Simulation summary

Ag2BeGeSe4 (I-42m), (102) surface by r2SCAN+rVV10 -> surface energy 0.47 J/m2
Sn₃Se (010) surface (Pmm2) by RPBE -> surface energy 0.15 J/m2
Cu3HfTe4 (P-43m), (211) surface by DFT (r2SCAN) -> surface energy 0.50 J/m2
Mg₂CdTeSe₂ (011̄3) surface (P3m1) by r2SCAN+rVV10 -> surface energy 0.54 J/m2
La₂Rh₂Cd (111) surface (P4/mbm) by DFT (LDA) -> surface energy 1.12 J/m2
Zr3NiN (Cmcm), (011) surface, no spin by DFT (r2SCAN) -> surface energy 2.01 J/m2
ZnIn2GeN4 (I-42m), (110) surface by DFT (r2SCAN) -> surface energy 1.66 J/m2
InWO₄ (100) surface (P1̄) by DFT (r2SCAN) -> surface energy 0.03 J/m2
CoB (Cmcm), (010) surface, no spin by DFT (r2SCAN) -> surface energy 2.80 J/m2
In31RuTe16Se32 (Cm), (20-1) surface by r2SCAN+rVV10 (remark: may be polar) -> surface energy 0.49 J/m2
Mg2CdZn2Se5 (Imm2), (110) surface by DFT (r2SCAN) -> surface energy 0.63 J/m2
TaNb2Mo2 (Cmcm), (151) surface by DFT (r2SCAN) -> surface energy 2.67 J/m2